Calculated properties

We ran PBEsol on HfCr$_{6}$P$_{4}$ [P$\bar{6}$m2] and found that its formation energy is -0.65 eV per atom.
We ran PBEsol on TaWN$_{2}$ [P$\bar{6}$m2] (-2.4% equibiaxial strain in (0001)) and found that its lattice constant a is 2.818 Å, its lattice constant c is 5.821 Å, its density is 16.30 g/cm³, its mean distance to the nearest neighbour is 2.175 Å, its shortest distance from N to its first shell of neighbours is 2.167 Å and its longest distance from N to its first shell of neighbours is 2.198 Å.
We ran vdW-DF-C09 on RbTaCl$_{6}$ [C2/m] and found that its volume is 27.3 Å³ per atom.
We ran PBEsol+DMFT on Nb2Os3Sn2 [R3m] and found that its largest lasting moment of a d shell in the paramagnet is 0.061 μB and its largest instantaneous moment of a d shell is 1.675 μB.
We ran PBEsol on Co$_{12}$Ag$_{3}$Pd [P$\bar{6}$m2] and found that its density of states within about 0.4 eV of the Fermi level is 0.980 states/eV per atom, its spin polarisation near the Fermi level is -60.46 % and its largest spin moment on one atom is 1.643 μB.
We ran PBEsol on SrAg$_{6}$Sn$_{2}$ [P4/mmm] and found that its bulk modulus is 73 GPa.
We ran r2SCAN+D3(BJ) on VSnNbS6 [Cm] and found that its volume is 20.4 Å³ per atom.
When Sc$_{2}$MoO$_{6}$ [I$\bar{4}$2m] is calculated with WC (remark: without LO-TO splitting), the highest zone-center phonon is 958 cm⁻¹.
When Tl$_{2}$ZnF$_{4}$ [I4/mmm] (+1% equibiaxial strain in (001)) is calculated with r2SCAN, the median energy of the optical transitions is 7.795 eV, the energy relative to the unstrained cell is 0.618 meV/atom and the mean in-plane stress, positive in tension is 0.806 GPa.
When TiPd$_{7}$ [Fm$\bar{3}$m] (P = 3 GPa) is calculated with GFN1-xTB (tight binding), the volume is 15.2 Å³ per atom.
When In$_{2}$PbZrO$_{6}$ [R3] is calculated with PBEsol, the electron effective mass is 1.04 electron masses.
We ran PBEsol on Y3TaSe7 [Cmcm] and found that its formation energy is -1.37 eV per atom.
When RbAuTeSe$_{2}$ [C2/c] is calculated with PBEsol+D3, the formation energy is -0.38 eV per atom.
We ran r2SCAN on W$_{3}$MoSi$_{8}$ [Cmmm] and found that its lattice constant a is 6.427 Å, its lattice constant b is 15.61 Å, its lattice constant c is 3.210 Å, its density is 8.993 g/cm³ and its mean distance to the nearest neighbour is 2.588 Å.
When Y$_{5}$Rh$_{2}$O$_{12}$ [C2/m] is calculated with PBEsol (remark: doubtful: the smearing may have much effect on the result), the magnetic moment is 0.15 μB per atom.
We ran PBEsol on Mg$_{2}$Zn$_{2}$SiGeO$_{8}$ [Cm] and found that its lattice constant a is 10.33 Å, its lattice constant b is 6.014 Å, its lattice constant c is 6.893 Å, its density is 4.228 g/cm³, its mean distance to the nearest neighbour is 1.776 Å and its β of the conventional cell is 131.5 °.
When CoSe [I4/m] is calculated with LDA, the density of states within about 0.2 eV of the Fermi level is 0.834 states/eV per atom.
When BaPrAlO$_{4}$ [I4mm] is calculated with r2SCAN (remark: doubtful: the cell isn't fully relaxed), the hole mass (harmonic mean over directions) is 8.681 m_e and the largest spin moment on one atom is 1.839 μB.
When V$_{2}$O$_{5}$ [Pbam] (+4.5% shear deformation between [010] and [001]) is calculated with r2SCAN, the mean distance to the nearest neighbour is 1.690 Å, the shortest distance from O to its first shell of neighbours is 1.631 Å and the longest distance from O to its first shell of neighbours is 1.821 Å.
We ran HSE06 on BaLi$_{2}$Ga [R$\bar{3}$m] and found that its density of states within about 0.2 eV of the Fermi level is 0.571 states/eV per atom and its mean Fermi velocity is 4.774 10⁵ m/s.
When RuInS$_{4}$ [P2$_{1}$/c] is calculated with r2SCAN, the calculated band gap is 0.00 eV.
When P$_{2}$Te$_{2}$S [R$\bar{3}$m] is calculated with r2SCAN+rVV10, the calculated smallest direct gap is 0.786 eV.
When K$_{2}$CdSiS$_{4}$ [I$\bar{4}$2m] is calculated with PBEsol, the lowest optical phonon at the zone centre (negative if imaginary) is 46.91 cm⁻¹, the mean electronic relative permittivity is 4.171, the long-wavelength refractive index (mean over directions) is 2.042 and the birefringence (extraordinary less ordinary index) is -0.221.
When Sc2NbVO8 [Amm2] is calculated with SevenNet-0 (machine-learned potential), the volume is 14.2 Å³ per atom.
We ran r2SCAN on Zr$_{3}$PdSi$_{3}$ [C2/m] (+4.5% equibiaxial strain in (001)) and found that its lattice constant a is 10.63 Å, its lattice constant b is 4.081 Å, its lattice constant c is 12.69 Å, its density is 6.024 g/cm³, its mean distance to the nearest neighbour is 2.581 Å and its shortest distance from Pd to its first shell of neighbours is 2.465 Å.
We ran HSE06 on KBaSb [F$\bar{4}$3m] and found that its calculated band gap is 1.78 eV.
When CoAu$_{3}$Ta$_{4}$ [P$\bar{3}$m1] is calculated with r2SCAN, the density of states within about 0.2 eV of the Fermi level is 0.619 states/eV per atom.
We ran r2SCAN on Hg$_{4}$GeSTe$_{4}$ [I4mm] and found that its formation energy is -0.08 eV per atom.
We ran r2SCAN+rVV10 on CrMn$_{2}$I$_{6}$ [C2/m] (+0.5% equibiaxial strain in (001)) and found that its magnetic moment is 1.56 μB per atom.
We ran LDA on LiZrRhGe [F$\bar{4}$3m] and found that its hole mass (harmonic mean over directions) is 0.914 m_e, its shear modulus (Hill average) is 73.57 GPa, its Young's modulus (Hill average) is 191.1 GPa, its elastic constant C11 is 217.9 GPa and its elastic constant C12 is 128.7 GPa.
We ran r2SCAN+D3(BJ) on MgAu$_{2}$F$_{12}$ [P$\bar{4}$m2] and found that its lattice constant a is 5.928 Å, its lattice constant c is 6.413 Å, its density is 4.762 g/cm³, its mean distance to the nearest neighbour is 1.946 Å, its shortest distance from F to its first shell of neighbours is 1.904 Å and its longest distance from F to its first shell of neighbours is 1.933 Å.
When Ti$_{7}$Te [Fm$\bar{3}$m] is calculated with PBEsol, the density of states within about 0.2 eV of the Fermi level is 1.362 states/eV per atom, the shear modulus (Hill average) is 40.78 GPa, the Young's modulus (Hill average) is 110.1 GPa, the elastic constant C11 is 139.5 GPa, the elastic constant C12 is 113.0 GPa and the elastic constant C44 is 82.61 GPa.